First-principles data

DFT-r2SCAN run on monoclinic Ta5NbRu4 (C2/m) finished: EFG tensor eigenvalue Vzz for Nb = 0.65 ×10²¹ V/m², ηQ(Nb) = 0.16, absolute value of the nuclear quadrupole coupling constant of niobium = 5.05 MHz, highest nuclear quadrupole resonance frequency of niobium = 0.840 MHz
r2SCAN+U run on trigonal Rb2Np(PO4)2 (P-3) finished: EFG tensor eigenvalue Vzz for Rb = -3.88 ×10²¹ V/m², ηQ(Rb) = 0.00, absolute value of the nuclear quadrupole coupling constant of rubidium = 12.5 MHz, highest nuclear quadrupole resonance frequency of rubidium = 6.27 MHz, EFG tensor eigenvalue Vzz for P = -2.67 ×10²¹ V/m², ηQ(P) = 0.00
r2SCAN+U+rVV10 run on CsYCoBr6 (C2) finished: EFG tensor eigenvalue Vzz for Cs = -5.83 ×10²¹ V/m², ηQ(Cs) = 0.01, absolute value of the nuclear quadrupole coupling constant of cesium = 0.484 MHz, highest nuclear quadrupole resonance frequency of cesium = 0.104 MHz, EFG tensor eigenvalue Vzz for Y = 0.93 ×10²¹ V/m², ηQ(Y) = 0.28
DFT-r2SCAN run on orthorhombic Sc11Rh4In9 (Cmmm) finished: EFG tensor eigenvalue Vzz for Rh = 13.0 ×10²¹ V/m², ηQ(Rh) = 0.68
r2SCAN+U run on TlV(SO4)2 (P-3) finished: EFG tensor eigenvalue Vzz for S = -2.81 ×10²¹ V/m², ηQ(S) = 0.00, absolute value of the nuclear quadrupole coupling constant of sulfur = 4.72 MHz, highest nuclear quadrupole resonance frequency of sulfur = 2.36 MHz
r2SCAN+rVV10 run on CdZnAsBr (R3m) finished: EFG tensor eigenvalue Vzz for Cd = -13.4 ×10²¹ V/m², ηQ(Cd) = 0.00, EFG tensor eigenvalue Vzz for Zn = 15.1 ×10²¹ V/m², ηQ(Zn) = 0.00, absolute value of the nuclear quadrupole coupling constant of zinc = 44.5 MHz, highest nuclear quadrupole resonance frequency of zinc = 13.3 MHz
DFT-r2SCAN run on orthorhombic BaSr4U3O14 (Cmce) finished: EFG tensor eigenvalue Vzz for Ba = 11.3 ×10²¹ V/m², ηQ(Ba) = 0.33, absolute value of the nuclear quadrupole coupling constant of barium = 64.5 MHz, highest nuclear quadrupole resonance frequency of barium = 32.8 MHz
r2SCAN+rVV10 run on tetragonal Hg2SeS (P-4m2) finished: EFG tensor eigenvalue Vzz for Se = 3.11 ×10²¹ V/m², ηQ(Se) = 0.00, EFG tensor eigenvalue Vzz for S = -1.42 ×10²¹ V/m², ηQ(S) = 0.00, absolute value of the nuclear quadrupole coupling constant of sulfur = 2.39 MHz, highest nuclear quadrupole resonance frequency of sulfur = 1.20 MHz
DFT-r2SCAN run on orthorhombic MgSiO3 perovskite finished: EFG tensor eigenvalue Vzz for Mg = -1.30 ×10²¹ V/m², ηQ(Mg) = 0.47, absolute value of the nuclear quadrupole coupling constant of magnesium = 6.25 MHz, highest nuclear quadrupole resonance frequency of magnesium = 1.80 MHz, EFG tensor eigenvalue Vzz for Si = -0.42 ×10²¹ V/m², ηQ(Si) = 0.74
DFT-r2SCAN run on tetragonal SrMnRuP2 (I-4m2) finished: EFG tensor eigenvalue Vzz for Sr = -2.92 ×10²¹ V/m², ηQ(Sr) = 0.33, absolute value of the nuclear quadrupole coupling constant of strontium = 21.5 MHz, highest nuclear quadrupole resonance frequency of strontium = 3.55 MHz, EFG tensor eigenvalue Vzz for Mn = 3.07 ×10²¹ V/m², ηQ(Mn) = 0.93
DFT-r2SCAN run on cubic Cs2NaTlF6 (Fm-3m) finished: EFG tensor eigenvalue Vzz for Cs = 0.00 ×10²¹ V/m², EFG tensor eigenvalue Vzz for Na = 0.00 ×10²¹ V/m², EFG tensor eigenvalue Vzz for Tl = 0.00 ×10²¹ V/m², EFG tensor eigenvalue Vzz for F = 9.75 ×10²¹ V/m², ηQ(F) = 0.00
DFT-r2SCAN run on Sc3GaC (Pm-3m) finished: EFG tensor eigenvalue Vzz for Sc = -11.1 ×10²¹ V/m², ηQ(Sc) = 0.00, absolute value of the nuclear quadrupole coupling constant of scandium = 59.1 MHz, highest nuclear quadrupole resonance frequency of scandium = 12.7 MHz, EFG tensor eigenvalue Vzz for Ga = 0.00 ×10²¹ V/m², EFG tensor eigenvalue Vzz for C = 0.00 ×10²¹ V/m²